{"compound": "gallium arsenide (GaAs)", "system": "N_As–Va_Ga complex, charge -2, spin 1/2, about C1 symmetry, nucleus: As with 3 Ga at 2.44 to 2.47 Å, with the most spin", "method": "DD-PBE0 on HSE06 geometries", "remark": "the isotropic part lacks core polarization", "isotropic ⁷⁵As hyperfine coupling a [MHz]": 347, "axial ⁷⁵As hyperfine coupling b (A∥ = a + 2b) [MHz]": 88.3}